Calculated properties

orthorhombic TiCrO4 (Cmmm) by revPBE+U -> net spin moment 0.3 Bohr magnetons per atom
rhombohedral ScFeCl6 (R3), ultrathin sheet, 1L by rev-vdW-DF2 -> net spin moment 0.6 Bohr magnetons per atom
tetragonal Sr2HfRuO6 (I4/m) by rSCAN -> net spin moment 0.2 Bohr magnetons per atom
(010) orthorhombic TiVO4 surface (Cmmm), 6.5 Å thick layer by RPBE -> net spin moment 0.2 Bohr magnetons per atom
(110) cubic FeCo surface (Pm-3m), 9.9 Å thick layer by DFT (PBEsol) -> net spin moment 2.2 Bohr magnetons per atom
rhombohedral MnBiFeRuO6 (R3) by DFT (PBEsol) (remark: not the ground state) -> net spin moment 0.8 Bohr magnetons per atom
tetragonal FeNi2Pt (P4/mmm) by DFT (PBEsol) -> net spin moment 1.2 Bohr magnetons per atom
TaVNb2S8, sheet by DFT (PBE) -> net spin moment 0.1 Bohr magnetons per atom
tetragonal Li2VCoP2 (P-4m2) by DFT (PBE) -> net spin moment 0.1 Bohr magnetons per atom
(111) bcc Fe surface (Im-3m), 8.9 Å thick layer by DFT-LDA -> net spin moment 2.1 Bohr magnetons per atom
rhombohedral GdGa3O6 (R3) by DFT (r2SCAN) -> net spin moment 0.7 Bohr magnetons per atom
B27 FeB by DFT (PBE) -> net spin moment 0.6 Bohr magnetons per atom; vs measured: saturation moment per atom = 0.56 μB (FeB type, bulk magnetic measurements)